Simulation summary

Within B3LYP-D4/C-PCM with 12 explicit outer waters, [Fe(C₃H₄N₂)₂(H₂O)₄]²⁺(aq) (octahedral, quintet, ligand bound by 2 ring N, protonated at ring N ×2; ligand, in any protonation state: pyrazole) is found to have an average Fe–N(ring) bond length of 2.143 angstrom, a d_avg(Fe–OH₂) of 2.199 angstrom, a number of solute–outer water hydrogen bonds with the solute as donor of 9 and a number of H-bonds accepted from outer-shell waters of 3.